Relaxed structures from a DFT study of interstitial Ta in BiSbTe3 (P2/m)

They can include metastable forms and reference structures, such as a clean host or a free molecule. Learned potentials proposed many of the starting structures, and made any amorphous part.

A periodic cell (Bi10Sb10TaTe30, charge +2, net moment 3 μB), relaxed in DD-RSH-CAM:
51
Lattice="-7.5259 8.6777 0.0044 5.0161 4.3389 10.3884 2.5098 8.6777 -10.3928" pbc="T T T"
Sb 1.228 10.824 -8.395
Bi -2.497 13.072 -8.316
Te 0.097 8.663 -6.714
Te 0.106 12.972 -6.685
Te 3.678 10.842 -6.635
Te -3.83 15.169 -6.614
Te -1.136 6.537 -3.772
Te -1.236 10.809 -3.764
Te -1.274 15.064 -3.788
Te 2.446 8.688 -3.699
Te 2.406 12.99 -3.701
Te -5.156 13.088 -3.646
Bi -2.507 8.608 -2.106
Sb 1.152 15.048 -2.052
Sb 1.283 6.556 -1.975
Sb 1.278 10.8 -2.011
Bi -2.541 12.936 -2.041
Bi 5.024 13.081 -2.025
Bi -2.467 17.256 -2.043
Sb -6.395 10.945 -1.943
Te -0.005 4.308 -0.074
Te 3.77 15.168 -0.077
Te -0.009 0.029 0.013
Te -3.776 6.512 0.024
Te 3.765 10.84 -0.036
Te 0.035 13.077 -0.046
Te -3.737 15.198 -0.015
Te -0.004 17.308 0.036
Te -0.068 8.73 0.076
Te -3.715 10.818 0.112
Sb -1.227 10.975 1.842
Bi 2.466 4.284 2.042
Bi 2.515 8.637 1.99
Sb 6.269 10.86 1.979
Bi 2.53 13.092 2.002
Sb -1.141 15.311 1.988
Sb -1.206 6.502 2.073
Bi -5.058 8.684 2.076
Te 5.123 8.68 3.658
Te 1.21 6.495 3.761
Te -2.482 13.107 3.764
Te 1.229 15.206 3.777
Te -2.512 8.449 3.863
Te 1.444 10.857 3.853
Ta -1.222 10.774 4.753
Te 3.812 6.574 6.644
Te -3.583 10.814 6.592
Te -0.168 8.862 6.663
Te -0.197 12.862 6.666
Bi 2.511 8.76 8.308
Sb -1.277 10.871 8.555

A periodic cell (Bi10Sb10TaTe30, charge +2, net moment 1 μB), relaxed in DD-RSH-CAM:
51
Lattice="-7.5259 8.6777 0.0044 5.0161 4.3389 10.3884 2.5098 8.6777 -10.3928" pbc="T T T"
Sb 1.229 10.817 -8.366
Bi -2.506 13.077 -8.283
Te 0.085 8.647 -6.719
Te 0.096 12.967 -6.674
Te 3.695 10.833 -6.62
Te -3.854 15.158 -6.608
Te -1.139 6.558 -3.773
Te -1.244 10.811 -3.764
Te -1.28 15.028 -3.764
Te 2.45 8.683 -3.708
Te 2.417 12.943 -3.706
Te -5.161 13.092 -3.638
Bi -2.51 8.623 -2.085
Sb 1.197 15.026 -2.059
Bi -2.459 17.244 -2.053
Sb 1.283 6.568 -1.963
Sb 1.278 10.782 -2.009
Bi -2.553 12.918 -2.032
Bi 5.027 13.079 -2.026
Sb -6.37 10.953 -1.905
Te -0.001 4.3 -0.071
Te 0.101 13.148 -0.146
Te 3.808 15.157 -0.074
Te 0.011 0.029 0.028
Te -3.793 6.5 0.031
Te 3.759 10.826 -0.039
Te -3.748 15.204 -0.008
Te 0.008 17.313 0.032
Te -0.111 8.741 0.104
Te -3.73 10.797 0.147
Sb -1.21 11.091 1.925
Bi 2.444 4.27 2.022
Bi 2.499 8.62 1.982
Sb 6.27 10.848 1.96
Bi 2.536 13.111 1.979
Sb -1.123 15.319 1.954
Sb -1.224 6.546 2.072
Bi -5.056 8.675 2.067
Te 5.116 8.665 3.632
Te 1.199 6.482 3.756
Te 1.397 10.874 3.823
Te -2.464 13.129 3.787
Te 1.215 15.187 3.779
Te -2.522 8.382 3.947
Ta -1.259 10.746 4.716
Te -0.145 8.916 6.626
Te -3.578 10.799 6.564
Te 3.814 6.578 6.655
Te -0.2 12.874 6.653
Bi 2.507 8.78 8.265
Sb -1.252 10.879 8.526
